Simulation summary

Q: What does LAK on r2SCAN geometries give for aluminum-doped germanium (Fd-3m) with a substitutional dopant concentration of 3.4×10²⁰ cm⁻³ (0.781 at.%) (non-SOC calculation, ordered array of neutral impurities, host at its undoped r2SCAN lattice constants, conduction band edge defined at L) (remark: not checked against measurements)?
A: The energy of the conduction valley at Γ relative to the band edge (undoped host) is 0.032 eV, the change on doping in the energy of the conduction valley at Γ relative to the band edge is 0.004 eV, the energy of the conduction valley at 0.81 of the way from Γ to X relative to the band edge (undoped host) is 0.300 eV and the change on doping in the energy of the conduction valley at 0.81 of the way from Γ to X relative to the band edge is -0.006 eV.

Task: estimate the HSE06 on r2SCAN geometries result for heavily boron-doped germanium (Fd-3m, 3.12% of sites substituted, 1.4×10²¹ cm⁻³) (non-SOC calculation, ordered array of neutral impurities, host at its undoped r2SCAN lattice constants, conduction band edge defined at L) (remark: not checked against measurements).
Answer: energy of the conduction valley at Γ relative to the band edge (undoped host) -0.047 eV, change on doping in the energy of the conduction valley at Γ relative to the band edge -0.007 eV, energy of the conduction valley at 0.81 of the way from Γ to X relative to the band edge (undoped host) 0.323 eV and change on doping in the energy of the conduction valley at 0.81 of the way from Γ to X relative to the band edge 0.024 eV

Q: What does TASK on r2SCAN geometries give for arsenic-doped germanium (Fd-3m) with a substitutional dopant concentration of 8.1×10²⁰ cm⁻³ (1.85 at.%) (non-SOC calculation, ordered array of neutral impurities, host at its undoped r2SCAN lattice constants, conduction band edge defined at L) (remark: not checked against measurements)?
A: The energy of the conduction valley at Γ relative to the band edge (undoped host) is -0.077 eV, the energy of the conduction valley at 0.81 of the way from Γ to X relative to the band edge (undoped host) is 0.439 eV and the change on doping in the energy of the conduction valley at 0.81 of the way from Γ to X relative to the band edge is 0.065 eV.

Task: estimate the TASK on r2SCAN geometries result for heavily arsenic-doped germanium (Fd-3m, 3.12% of sites substituted, 1.4×10²¹ cm⁻³) (non-SOC calculation, ordered array of neutral impurities, host at its undoped r2SCAN lattice constants, conduction band edge defined at L) (remark: not checked against measurements).
Answer: energy of the conduction valley at Γ relative to the band edge (undoped host) -0.077 eV, change on doping in the energy of the conduction valley at Γ relative to the band edge -0.115 eV, energy of the conduction valley at 0.81 of the way from Γ to X relative to the band edge (undoped host) 0.439 eV and change on doping in the energy of the conduction valley at 0.81 of the way from Γ to X relative to the band edge 0.005 eV